At the r2SCAN-D4//PBE0-D3(BJ) level, the gas-phase reaction [ZnCl(NH2)]2 → 2 ZnCl(NH2) (remark: not checked against measurements) shows a dissociation enthalpy (T = 298 K) of 163.4 kJ/mol.
According to PBE0-D3(BJ), the gas-phase reaction [B(OH)3]2 → 2 B(OH)3 (remark: not checked against measurements; the dimer is a loose pair) has a dissociation enthalpy (T = 298 K) of 42.3 kJ/mol and a molar reaction entropy Δ_rS_m at 298 K and 1 bar of 144 J/(mol K).
According to r2SCAN-D4//PBE0-D3(BJ), the gas-phase reaction [Hf(NCO)4]2 → 2 Hf(NCO)4 (remark: not checked against measurements) has a dissociation enthalpy (T = 298 K) of 86.6 kJ/mol.
At the ωB97M(2)//PBE0-D3(BJ) level, the gas-phase reaction [AlMe2(NEtMe)]2 → 2 AlMe2(NEtMe) (remark: not checked against measurements) shows a dissociation enthalpy (T = 298 K) of 229.2 kJ/mol.
At the ωB97M-V//PBE0-D3(BJ) level, the gas-phase reaction [SrMe2]2 → 2 SrMe2 (remark: not checked against measurements) shows a dissociation enthalpy (T = 298 K) of 221.5 kJ/mol, a Gibbs free energy change of the reaction at 298 K and 1 bar of 169 kJ/mol, a Gibbs free energy change of the reaction at 500 K and 1 bar of 133 kJ/mol and a Gibbs free energy change of the reaction at 700 K and 1 bar of 98 kJ/mol.
According to r2SCAN-D4//PBE0-D3(BJ), the gas-phase reaction [AlCl2(NMe2)]2 → 2 AlCl2(NMe2) (remark: not checked against measurements) has a dissociation enthalpy (T = 298 K) of 270.3 kJ/mol.
According to PBE0-D3(BJ), the gas-phase reaction [GaH2(NEtMe)]2 → 2 GaH2(NEtMe) (remark: not checked against measurements) has a dissociation enthalpy (T = 298 K) of 186.1 kJ/mol and a molar reaction entropy Δ_rS_m at 298 K and 1 bar of 220 J/(mol K).
At the ωB97M-V//PBE0-D3(BJ) level, the gas-phase reaction [Mo(OMe)4]2 → 2 Mo(OMe)4 (remark: not checked against measurements; spin-contaminated; a ground state's spin is unsure) shows a dissociation enthalpy (T = 298 K) of 190.1 kJ/mol, a Gibbs free energy change of the reaction at 298 K and 1 bar of 129 kJ/mol, a Gibbs free energy change of the reaction at 500 K and 1 bar of 91 kJ/mol and a Gibbs free energy change of the reaction at 700 K and 1 bar of 55 kJ/mol.
According to ωB97M(2)//PBE0-D3(BJ), the gas-phase reaction [Sr(OtBu)2]2 → 2 Sr(OtBu)2 (remark: not checked against measurements) has a dissociation enthalpy (T = 298 K) of 265.5 kJ/mol.
At the PBE0-D3(BJ) level, the gas-phase reaction [GaBr3]2 → 2 GaBr3 shows a dissociation enthalpy (T = 298 K) of 87.4 kJ/mol and a molar reaction entropy Δ_rS_m at 298 K and 1 bar of 173 J/(mol K).
At the CCSD(T)//PBE0-D3(BJ) level, the gas-phase reaction [Sr(OH)2]2 → 2 Sr(OH)2 (remark: not checked against measurements) shows a dissociation enthalpy (T = 298 K) of 265.1 kJ/mol.
At the ωB97M-V//PBE0-D3(BJ) level, the gas-phase reaction Hf2I8 → 2 HfI4 (remark: not checked against measurements) shows a ΔH_298 of dissociation of 28.4 kJ/mol.